{"compound": "ordered PdGa0.25Al0.75", "space_group": "R-3m", "method": "DFT-r2SCAN", "principal component of the electric field gradient at the gallium site [×10²¹ V/m²]": 0.24, "gallium electric field gradient (EFG) asymmetry parameter": 0.00, "magnitude of the Ga quadrupole coupling constant [MHz]": 0.989, "max. NQR freq. (Ga) [MHz]": 0.495}
{"compound": "strontium thiocyanate (Sr(SCN)2)", "space_group": "C2/c", "method": "DFT-r2SCAN", "principal component of the electric field gradient at the nitrogen site [×10²¹ V/m²]": -3.73, "nitrogen electric field gradient (EFG) asymmetry parameter": 0.38, "magnitude of the N quadrupole coupling constant [MHz]": 1.84, "max. NQR freq. (N) [MHz]": 1.56, "principal component of the electric field gradient at the sulfur site [×10²¹ V/m²]": 21.3, "sulfur electric field gradient (EFG) asymmetry parameter": 0.09}
{"compound": "NaMg3(HAsO4)2(AsO4)", "space_group": "C2/c", "method": "DFT-r2SCAN", "principal component of the electric field gradient at the sodium site [×10²¹ V/m²]": 1.89, "sodium electric field gradient (EFG) asymmetry parameter": 0.48, "magnitude of the Na quadrupole coupling constant [MHz]": 4.74, "max. NQR freq. (Na) [MHz]": 2.46, "principal component of the electric field gradient at the hydrogen site [×10²¹ V/m²]": 1.25, "hydrogen electric field gradient (EFG) asymmetry parameter": 0.41}
{"compound": "kesterite copper zinc germanium selenide", "method": "DFT-r2SCAN", "principal component of the electric field gradient at the zinc site [×10²¹ V/m²]": -0.54, "zinc electric field gradient (EFG) asymmetry parameter": 0.00, "magnitude of the Zn quadrupole coupling constant [MHz]": 1.60, "max. NQR freq. (Zn) [MHz]": 0.480, "principal component of the electric field gradient at the germanium site [×10²¹ V/m²]": -0.076, "germanium electric field gradient (EFG) asymmetry parameter": 0.00}
{"compound": "CaIn12Sn6", "space_group": "R-3", "method": "DFT-r2SCAN", "principal component of the electric field gradient at the calcium site [×10²¹ V/m²]": 2.09, "calcium electric field gradient (EFG) asymmetry parameter": 0.00, "magnitude of the Ca quadrupole coupling constant [MHz]": 2.06, "max. NQR freq. (Ca) [MHz]": 0.442, "principal component of the electric field gradient at the tin site [×10²¹ V/m²]": 11.6, "tin electric field gradient (EFG) asymmetry parameter": 0.37}
{"compound": "CeNi2Al3", "space_group": "P6/mmm", "method": "DFT-r2SCAN", "principal component of the electric field gradient at the nickel site [×10²¹ V/m²]": -0.49, "nickel electric field gradient (EFG) asymmetry parameter": 0.06, "magnitude of the Ni quadrupole coupling constant [MHz]": 1.93, "max. NQR freq. (Ni) [MHz]": 0.965, "principal component of the electric field gradient at the aluminum site [×10²¹ V/m²]": -1.54, "aluminum electric field gradient (EFG) asymmetry parameter": 0.22}
{"compound": "La3YAg4", "space_group": "P4/mmm", "method": "DFT-r2SCAN", "principal component of the electric field gradient at the yttrium site [×10²¹ V/m²]": 3.20, "yttrium electric field gradient (EFG) asymmetry parameter": 0.00}
{"compound": "BaPtSn4", "space_group": "Cmcm", "method": "DFT-r2SCAN", "principal component of the electric field gradient at the barium site [×10²¹ V/m²]": -2.97, "barium electric field gradient (EFG) asymmetry parameter": 0.19, "magnitude of the Ba quadrupole coupling constant [MHz]": 16.9, "max. NQR freq. (Ba) [MHz]": 8.51}